TaNbMoP3 (R3) by GGA-PBEsol => C33 441.3 GPa, C44 201.4 GPa, ν_VRH 0.242, polycrystalline longitudinal sound velocity 6.809 km s⁻¹, transverse sound velocity vt of the polycrystalline aggregate 3.972 km s⁻¹, θD from the mean sound velocity 531.3 K
NbPt6Sn (P4/mmm) by GGA-PBEsol => C33 329.7 GPa, C44 68.18 GPa, ν_VRH 0.357, polycrystalline longitudinal sound velocity 4.369 km s⁻¹, transverse sound velocity vt of the polycrystalline aggregate 2.060 km s⁻¹, θD from the mean sound velocity 275.1 K
Li3BiS4 (I-42m, No. 121) by GGA-PBEsol => C33 37.71 GPa, C44 17.20 GPa, highest Γ-point phonon frequency of the simulation cell 402.1 cm^-1, ν_VRH 0.340, polycrystalline longitudinal sound velocity 3.616 km s⁻¹, transverse sound velocity vt of the polycrystalline aggregate 1.783 km s⁻¹
PtZn2Cu4 (I4/mmm, No. 139) by GGA-PBEsol => C33 213.3 GPa, C44 87.71 GPa, ν_VRH 0.307, polycrystalline longitudinal sound velocity 4.860 km s⁻¹, transverse sound velocity vt of the polycrystalline aggregate 2.564 km s⁻¹, θD from the mean sound velocity 356.3 K
MgCdO2 (R3m, No. 160) by LDA => C33 223.1 GPa, C44 22.69 GPa, ν_VRH 0.387, polycrystalline longitudinal sound velocity 5.468 km s⁻¹, transverse sound velocity vt of the polycrystalline aggregate 2.346 km s⁻¹, θD from the mean sound velocity 332.4 K
Sr2CdSe2F2 (P-4m2) by LDA => C33 81.65 GPa, C44 34.17 GPa, ν_VRH 0.292, polycrystalline longitudinal sound velocity 4.326 km s⁻¹, transverse sound velocity vt of the polycrystalline aggregate 2.345 km s⁻¹, θD from the mean sound velocity 282.4 K
BaLaCuS4 (I4mm, No. 107) by HSE => C33 114.9 GPa, C44 35.40 GPa, ν_VRH 0.382, polycrystalline longitudinal sound velocity 4.368 km s⁻¹, transverse sound velocity vt of the polycrystalline aggregate 1.908 km s⁻¹, θD from the mean sound velocity 227.9 K
Zr4Si2CN (P-3m1, No. 164) by GGA-PBEsol => C33 299.5 GPa, C44 132.9 GPa, ν_VRH 0.251, polycrystalline longitudinal sound velocity 7.131 km s⁻¹, transverse sound velocity vt of the polycrystalline aggregate 4.113 km s⁻¹, θD from the mean sound velocity 545.9 K